DFT results

formula; symmetry; case; method; electronic DOS in a window of about ±0.2 eV centered on the Fermi energy [states/eV per atom]
Ti2Ni3(001); Cmcm, no. 63; 6.4 Å thick layer; r2SCAN+rVV10; 0.791